[harmonic transition-state theory on optB88-vdW//rev-vdW-DF2] formation of cyclo[CCH2CHCHCCH2CHCH]* and H* from cyclo[CCH2CH2CHCCH2CHCH]* on the Rh(100) facet (remark: the same calculation in rev-vdW-DF2 missed its lab check on barriers): log10 of the forward rate constant in s⁻¹ at 200 °C = 9.3, log10 of the forward rate constant in s⁻¹ at 300 °C = 9.9, log10 of the forward rate constant in s⁻¹ at 400 °C = 10.3, log10 of the reverse rate constant in s⁻¹ at 300 °C, per site at unit coverages = 7.3
[harmonic transition-state theory on optB88-vdW//rev-vdW-DF2] H loss from adsorbed (CH3)2NNH2 to give CH3N(CH2)NH2* and H* on Ir(111) after preadsorption of 1.9 C5H5 per nm², surface cell area 1.61 nm² (remark: the same calculation in rev-vdW-DF2 missed its lab check on clean surfaces' barriers; the layer has a lower arrangement that the search missed; may be too fast, as any rise to the separated fragments isn't counted): log10 of the forward rate constant in s⁻¹ at 200 °C = 4.6, log10 of the forward rate constant in s⁻¹ at 300 °C = 6.0, log10 of the forward rate constant in s⁻¹ at 400 °C = 7.0